Calculated properties

According to r²SCAN molecular dynamics, the recoil ejection of As from the surface of bare In0.5Ga0.5As(110) (kick along the outward normal to the As atom, which has 2 As-Ga and 1 As-In bonds to the surface and lies 0.18 Å below the highest atom, 1.46 nm² cell at 0 K, one trajectory after a recoil of 7.593 eV) has a greatest force pulling the As back of 3.39 eV/Å, a rise of the As at the greatest force of 1.38 Å, an angle of its flight from the normal (as the As comes clear) of 44 degrees, a kinetic energy of its lateral motion (as the As comes clear) of 0.52 eV, a kinetic energy of the slab (as the As comes clear) of 0.59 eV and a largest displacement in the slab (as the As comes clear) of 1.16 Å.